Computed values

* C7H3F2N (P21/m, monoclinic), external pressure of 1 GPa: HSE06+D3(BJ) (remark: without LO-TO splitting) maximum zone-center phonon frequency (no LO-TO splitting) 3272 cm^-1
* AlIn5N3Sb3 (Amm2, orthorhombic): MACE-MPA-0 (machine-learned potential) (remark: without LO-TO splitting) maximum zone-center phonon frequency (no LO-TO splitting) 604 cm^-1